Computed values

Within r2SCAN+rVV10, a ferroelectric o-phase (Pca21) Hf0.5Zr0.5O2 (001) layer between two grounded O-terminated IrO2 (100) contacts (8 cation planes thick, ordered alloy, rutile IrO2 strained to fit the film, abrupt single-domain model, polarization counted from cubic fluorite, with 1 O removed for each outermost cation at its top interface, polarized toward the top interface, at the interface that the polarization points toward) (remark: not checked against measurements; some inner layers became tetragonal or distorted; an electrode reconstructed; the film reconstructed here) is found to have an areal number density of film Hf to electrode O contacts of 6.3 per nm², a shortest contact distance between film Hf and electrode O atoms of 2.03 Å, an average Hf–O contact length (Hf in the film, O in the electrode) of 2.09 Å, an areal number density of film Zr to electrode O contacts of 8.8 per nm², a shortest contact distance between film Zr and electrode O atoms of 2.04 Å and an average Zr–O contact length (Zr in the film, O in the electrode) of 2.20 Å.